Computed values

Q: What does r2SCAN meta-GGA give for an O atom (bonded to 3 Ga at 1.86 to 1.95 Å) in a-Ga2O3 (pristine structure from quench run 5) (remark: such values missed their lab check; a learned potential made the glass)?
A: The ¹⁷O NMR quadrupolar coupling parameter C_Q is 5.37 MHz and the electric field gradient asymmetry parameter is 0.48.

Task: estimate the LAK on r2SCAN geometries result for an O atom (neighbours Ga at 1.91 Å (which has 4 O), In at 2.05 Å (5 O), In at 2.14 Å (5 O); 2.52 Å from the defect) at an O vacancy holding one H (charge -1; as H on metal; the missing O was bonded to 2 In, 1 Ga and 1 Zn; nearest metals Ga at 1.9 Å, Zn at 2.1 Å, In at 2.2 Å, In at 2.4 Å and In at 3.6 Å) in amorphous In-Ga-Zn oxide (In:Ga:Zn = 3:2:1) (remark: such values missed their lab check; a learned potential made the glass; it may ionize in a larger cell; metals trap two of the electrons, and in HSE06 such forms are almost never as stable as charge +1).
Answer: ¹⁷O NMR quadrupolar coupling parameter C_Q 3.21 MHz and electric field gradient asymmetry parameter 0.42

Q: What does HSE06 on r2SCAN geometries give for an O atom (bonded to 1 Ga and 3 Zn at 1.89 to 2.22 Å) in non-crystalline In–Ga–Zn oxide with [In]:[Ga]:[Zn] = 2:1:2 (pristine structure from quench run 6) (remark: such values missed their lab check; a learned potential made the glass)?
A: The ¹⁷O NMR quadrupolar coupling parameter C_Q is -2.08 MHz.

Task: estimate the HSE06 on r2SCAN geometries result for an O atom (bonded to 1 In, 1 Ga and 1 Zn; 3.44 Å from the defect) at interstitial H (charge -1; as a hydroxyl; nearest metals Zn at 2.4 Å, In at 2.7 Å, In at 3.1 Å, Ga at 3.1 Å and Ga at 3.2 Å) in non-crystalline In–Ga–Zn oxide with [In]:[Ga]:[Zn] = 4:1:1 (remark: such values missed their lab check; a learned potential made the glass; it may ionize in a larger cell; metals trap two of the electrons, and in HSE06 such forms are almost never as stable as charge +1; includes a lasting rearrangement of the glass).
Answer: ¹⁷O NMR quadrupolar coupling parameter C_Q 4.18 MHz

Q: What does LAK on r2SCAN geometries give for an O atom (bonded to 2 In and 1 Zn; 3.19 Å from the defect) at an O vacancy holding one H (charge +1; as H on metal; the missing O was bonded to 2 In and 2 Zn; nearest metals Zn at 1.8 Å, In at 2.2 Å, In at 2.2 Å, Zn at 2.9 Å and Zn at 3.5 Å) in amorphous In-Ga-Zn oxide (In:Ga:Zn = 5:1:3) (remark: such values missed their lab check; a learned potential made the glass)?
A: The ¹⁷O NMR quadrupolar coupling parameter C_Q is 4.83 MHz.

Task: estimate the r2SCAN meta-GGA result for an O atom (bonded to 3 Ga at 1.83 to 1.88 Å) in amorphous Ga-Zn oxide (Ga:Zn = 5:1) (defect-free, quenched sample 7) (remark: such values missed their lab check; a learned potential made the glass).
Answer: ¹⁷O NMR quadrupolar coupling parameter C_Q 5.80 MHz and electric field gradient asymmetry parameter 0.18

Task: estimate the HSE06 on r2SCAN geometries result for an O atom (bonded to 1 Ga and 2 Zn; 2.83 Å from the defect) at an O vacancy holding two H (charge +2; as one H on metal and a hydroxyl; the missing O was bonded to 1 Ga and 3 Zn; nearest metals Zn at 1.9 Å, Zn at 2.0 Å, Zn at 2.3 Å, Ga at 3.1 Å and Zn at 3.4 Å) in non-crystalline In–Ga–Zn oxide with [In]:[Ga]:[Zn] = 2:1:3 (remark: such values missed their lab check; a learned potential made the glass).
Answer: ¹⁷O NMR quadrupolar coupling parameter C_Q 4.30 MHz

Q: What does HSE06 on r2SCAN geometries give for an O atom (bonded to 1 Ga and 2 Zn; 3.31 Å from the defect) at an O vacancy holding one H (charge -1; as H on metal; the missing O was bonded to 1 Ga and 3 Zn; nearest metals Zn at 1.8 Å, Zn at 1.9 Å, Zn at 1.9 Å, Ga at 2.3 Å and Zn at 3.2 Å) in amorphous Ga-Zn-O with Ga:Zn = 1:2 (remark: such values missed their lab check; a learned potential made the glass; metals trap two of the electrons, and in HSE06 such forms are almost never as stable as charge +1)?
A: The ¹⁷O NMR quadrupolar coupling parameter C_Q is -3.75 MHz.

Task: estimate the HSE06 on r2SCAN geometries result for an O atom (bonded to 3 In and 1 Zn at 2.13 to 2.23 Å) in amorphous In-Zn-O with In:Zn = 2:1 (pristine structure from quench run 8) (remark: such values missed their lab check; a learned potential made the glass).
Answer: ¹⁷O NMR quadrupolar coupling parameter C_Q -1.74 MHz

Q: What does HSE06 on r2SCAN geometries give for an O atom (bonded to 3 In and 1 Ga; 3.99 Å from the defect) at interstitial H (charge +1; as a hydroxyl; nearest metals Ga at 2.2 Å, In at 2.6 Å, In at 2.6 Å, In at 2.7 Å and In at 2.7 Å) in amorphous In-Ga oxide (In:Ga = 3:1) (remark: such values missed their lab check; a learned potential made the glass)?
A: The ¹⁷O NMR quadrupolar coupling parameter C_Q is 2.69 MHz.

Q: What does HSE06 on r2SCAN geometries give for an O atom (bonded to 2 In, 1 Ga and 1 Zn at 1.88 to 2.39 Å) in non-crystalline In–Ga–Zn oxide with [In]:[Ga]:[Zn] = 5:1:6 (pristine structure from quench run 5) (remark: such values missed their lab check; a learned potential made the glass; the sign means little, as η is near 1)?
A: The ¹⁷O NMR quadrupolar coupling parameter C_Q is 1.90 MHz.

Q: What does HSE06 on r2SCAN geometries give for an O atom (bonded to 2 Ga and 1 Zn; 3.04 Å from the defect) at an O vacancy with one H 2.6 Å away (charge -1; as H on metal; the missing O was bonded to 3 In; the metals nearest to the vacant site are In at 1.5 Å, In at 2.0 Å, In at 2.3 Å, Ga at 3.1 Å and Zn at 3.2 Å) in non-crystalline In–Ga–Zn oxide with [In]:[Ga]:[Zn] = 2:3:1 (remark: such values missed their lab check; a learned potential made the glass; metals trap two of the electrons, and in HSE06 such forms are almost never as stable as charge +1)?
A: The ¹⁷O NMR quadrupolar coupling parameter C_Q is 5.94 MHz.

Task: estimate the r2SCAN meta-GGA result for an O atom (bonded to 1 In and 3 Zn at 1.97 to 2.22 Å) in amorphous In-Zn-O with In:Zn = 1:3 (pristine structure from quench run 6) (remark: such values missed their lab check; a learned potential made the glass).
Answer: ¹⁷O NMR quadrupolar coupling parameter C_Q -2.83 MHz and electric field gradient asymmetry parameter 0.45

Q: What does HSE06 on r2SCAN geometries give for an O atom (bonded to 4 Ga at 1.85 to 2.25 Å) in amorphous Ga-Zn-O with Ga:Zn = 2:1 (pristine structure from quench run 4) (remark: such values missed their lab check; a learned potential made the glass; the sign means little, as η is near 1)?
A: The ¹⁷O NMR quadrupolar coupling parameter C_Q is -2.47 MHz.

Task: estimate the r2SCAN meta-GGA result for an O atom (bonded to 3 Ga at 1.84 to 1.91 Å) (the 3rd highest in coupling of 3 such) in non-crystalline In–Ga–Zn oxide with [In]:[Ga]:[Zn] = 1:4:1 (pristine structure from quench run 4) (remark: such values missed their lab check; a learned potential made the glass).
Answer: ¹⁷O NMR quadrupolar coupling parameter C_Q 3.95 MHz and electric field gradient asymmetry parameter 0.12

Task: estimate the r2SCAN meta-GGA result for an O atom (bonded to 3 In; 3.15 Å from the defect) at an O vacancy with one H 2.5 Å away (charge -1; as H on metal; the missing O was bonded to 3 In; the metals nearest to the vacant site are In at 1.7 Å, In at 2.0 Å, In at 2.5 Å, In at 3.3 Å and In at 4.0 Å) in amorphous In2O3 (remark: such values missed their lab check; a learned potential made the glass; it may ionize in a larger cell; metals trap two of the electrons, and in HSE06 such forms are almost never as stable as charge +1).
Answer: ¹⁷O NMR quadrupolar coupling parameter C_Q 4.48 MHz and electric field gradient asymmetry parameter 0.15

Q: What does HSE06 on r2SCAN geometries give for an O atom (bonded to 4 In at 2.11 to 2.28 Å) in amorphous In-Ga-O with In:Ga = 2:1 (pristine structure from quench run 6) (remark: such values missed their lab check; a learned potential made the glass; the sign means little, as η is near 1)?
A: The ¹⁷O NMR quadrupolar coupling parameter C_Q is -2.08 MHz.

Q: What does LAK on r2SCAN geometries give for an O atom (bonded to 4 In; 2.72 Å from the defect) at an O vacancy holding one H (charge -1; as H on metal; the missing O was bonded to 4 In; nearest metals In at 2.0 Å, In at 2.5 Å, In at 2.5 Å, Ga at 2.7 Å and In at 3.2 Å) in amorphous In-Ga-Zn oxide (In:Ga:Zn = 10:1:1) (remark: such values missed their lab check; a learned potential made the glass; it may ionize in a larger cell; metals trap two of the electrons, and in HSE06 such forms are almost never as stable as charge +1; includes a lasting rearrangement of the glass)?
A: The ¹⁷O NMR quadrupolar coupling parameter C_Q is -3.34 MHz.

Q: What does r2SCAN meta-GGA give for an O atom (bonded to 3 In and 1 Ga; 3.30 Å from the defect) at interstitial H (charge -1; as a hydroxyl; nearest metals Ga at 2.3 Å, Ga at 2.6 Å, In at 2.6 Å, Ga at 2.6 Å and In at 2.7 Å) in amorphous In-Ga-O with In:Ga = 1:1 (remark: such values missed their lab check; a learned potential made the glass; metals trap two of the electrons, and in HSE06 such forms are almost never as stable as charge +1; includes a lasting rearrangement of the glass)?
A: The ¹⁷O NMR quadrupolar coupling parameter C_Q is 1.76 MHz and the electric field gradient asymmetry parameter is 0.29.

Task: estimate the r2SCAN meta-GGA result for an O atom (bonded to 3 In; to 4 In without the defect; 2.94 Å from the defect) at an O vacancy with one H 3.4 Å away (charge -1; as H on metal; the missing O was bonded to 3 In and 1 Zn; the metals nearest to the vacant site are In at 1.7 Å, In at 2.0 Å, In at 2.4 Å, In at 2.5 Å and Zn at 3.7 Å) in amorphous In-Zn-O with In:Zn = 5:1 (remark: such values missed their lab check; a learned potential made the glass; the structure isn't a minimum in HSE06; it may ionize in a larger cell; metals trap two of the electrons, and in HSE06 such forms are almost never as stable as charge +1).
Answer: ¹⁷O NMR quadrupolar coupling parameter C_Q 3.88 MHz and electric field gradient asymmetry parameter 0.26

Task: estimate the r2SCAN meta-GGA result for an O atom (bonded to 1 Ga and 2 Zn; 3.81 Å from the defect) at interstitial H (charge -1; as H on metal; nearest metals Zn at 1.6 Å, Zn at 1.8 Å, Zn at 3.1 Å, Zn at 3.2 Å and Ga at 3.3 Å) in amorphous Ga-Zn oxide (Ga:Zn = 1:5) (remark: such values missed their lab check; a learned potential made the glass; usually not the lowest form at this charge).
Answer: ¹⁷O NMR quadrupolar coupling parameter C_Q 4.86 MHz and electric field gradient asymmetry parameter 0.59

Q: What does HSE06 on r2SCAN geometries give for an O atom (bonded to 1 In and 2 Ga at 1.84 to 2.24 Å) in amorphous In-Ga-O with In:Ga = 1:5 (pristine structure from quench run 3) (remark: such values missed their lab check; a learned potential made the glass)?
A: The ¹⁷O NMR quadrupolar coupling parameter C_Q is 5.48 MHz.

Q: What does LAK on r2SCAN geometries give for an O atom (bonded to 2 Ga and 1 Zn; 3.47 Å from the defect) at interstitial H (charge +1; as a hydroxyl; nearest metals Zn at 2.5 Å, Ga at 2.5 Å, Ga at 2.5 Å, Ga at 2.6 Å and Zn at 2.8 Å) in amorphous Ga-Zn-O with Ga:Zn = 1:1 (remark: such values missed their lab check; a learned potential made the glass; includes a lasting rearrangement of the glass)?
A: The ¹⁷O NMR quadrupolar coupling parameter C_Q is 5.11 MHz.

Task: estimate the LAK on r2SCAN geometries result for an O atom (bonded to 2 Ga and 1 Zn; 3.07 Å from the defect) at an O vacancy (charge 0; the missing O was bonded to 1 In and 2 Ga; nearest metals Ga at 1.6 Å, In at 1.9 Å, Ga at 2.4 Å, Zn at 2.8 Å and In at 3.6 Å) in non-crystalline In–Ga–Zn oxide with [In]:[Ga]:[Zn] = 1:2:1 (remark: such values missed their lab check; a learned potential made the glass).
Answer: ¹⁷O NMR quadrupolar coupling parameter C_Q 4.18 MHz

Q: What does HSE06 on r2SCAN geometries give for an O atom (bonded to 1 In and 3 Ga; 2.78 Å from the defect) at an O vacancy with one H 2.7 Å away (charge -1; as H on metal; the missing O was bonded to 1 Ga and 2 Zn; the metals nearest to the vacant site are Ga at 1.4 Å, Zn at 1.8 Å, Ga at 2.9 Å, Zn at 3.4 Å and Ga at 3.7 Å) in low-density a-InGaZnO4 (ρ = 5.53 g/cm³) (remark: such values missed their lab check; a learned potential made the glass; metals trap two of the electrons, and in HSE06 such forms are almost never as stable as charge +1)?
A: The ¹⁷O NMR quadrupolar coupling parameter C_Q is 2.72 MHz.

Task: estimate the HSE06 on r2SCAN geometries result for an O atom (bonded to 2 In and 1 Ga at 1.83 to 2.20 Å) in amorphous In-Ga-O with In:Ga = 1:2 (pristine structure from quench run 3) (remark: such values missed their lab check; a learned potential made the glass).
Answer: ¹⁷O NMR quadrupolar coupling parameter C_Q 5.48 MHz

Task: estimate the LAK on r2SCAN geometries result for an O atom (bonded to 4 In; 2.61 Å from the defect) at interstitial H (charge +1; as a hydroxyl; nearest metals Zn at 2.5 Å, Zn at 2.6 Å, Zn at 2.6 Å, In at 2.6 Å and In at 2.8 Å) in amorphous In-Zn oxide (In:Zn = 1:1) (remark: such values missed their lab check; a learned potential made the glass).
Answer: ¹⁷O NMR quadrupolar coupling parameter C_Q 2.28 MHz

Task: estimate the LAK on r2SCAN geometries result for an O atom (neighbours Ga at 1.87 Å (which has 4 O), Ga at 2.05 Å (3 O), In at 2.23 Å (6 O), In at 2.23 Å (6 O); 3.35 Å from the defect) at an O vacancy holding one H (charge -1; as H on metal; the missing O was bonded to 2 Ga and 1 Zn; nearest metals Ga at 1.6 Å, Zn at 1.7 Å, Ga at 1.9 Å, Ga at 2.9 Å and Zn at 3.4 Å) in non-crystalline In–Ga–Zn oxide with [In]:[Ga]:[Zn] = 1:3:2 (remark: such values missed their lab check; a learned potential made the glass; it may ionize in a larger cell; metals trap two of the electrons, and in HSE06 such forms are almost never as stable as charge +1).
Answer: ¹⁷O NMR quadrupolar coupling parameter C_Q -1.95 MHz and electric field gradient asymmetry parameter 0.41

Task: estimate the r2SCAN meta-GGA result for an O atom (bonded to 1 In and 3 Zn at 1.94 to 2.24 Å) in amorphous In-Zn-O with In:Zn = 1:2 (pristine structure from quench run 6) (remark: such values missed their lab check; a learned potential made the glass).
Answer: ¹⁷O NMR quadrupolar coupling parameter C_Q 3.82 MHz and electric field gradient asymmetry parameter 0.50

Task: estimate the HSE06 on r2SCAN geometries result for an O atom (bonded to 2 In, 1 Ga and 1 Zn; 3.53 Å from the defect) at an O vacancy with one H 4.3 Å away (charge -1; as H on metal; the missing O was bonded to 2 In and 2 Zn; the metals nearest to the vacant site are In at 1.7 Å, Zn at 1.9 Å, Zn at 2.0 Å, Zn at 2.6 Å and Zn at 3.3 Å) in non-crystalline In–Ga–Zn oxide with [In]:[Ga]:[Zn] = 1:1:2 (remark: such values missed their lab check; a learned potential made the glass; it may ionize in a larger cell; metals trap two of the electrons, and in HSE06 such forms are almost never as stable as charge +1; includes a lasting rearrangement of the glass).
Answer: ¹⁷O NMR quadrupolar coupling parameter C_Q -3.98 MHz

Q: What does HSE06 on r2SCAN geometries give for an O atom (bonded to 3 In and 1 Zn; 2.79 Å from the defect) at an O vacancy with one H 3.4 Å away (charge -1; as H on metal; the missing O was bonded to 1 In, 1 Ga and 2 Zn; the metals nearest to the vacant site are In at 1.4 Å, In at 2.1 Å, In at 2.1 Å, Zn at 3.0 Å and Ga at 3.4 Å) in non-crystalline In–Ga–Zn oxide with [In]:[Ga]:[Zn] = 4:2:3 (remark: such values missed their lab check; a learned potential made the glass; metals trap two of the electrons, and in HSE06 such forms are almost never as stable as charge +1)?
A: The ¹⁷O NMR quadrupolar coupling parameter C_Q is 4.04 MHz.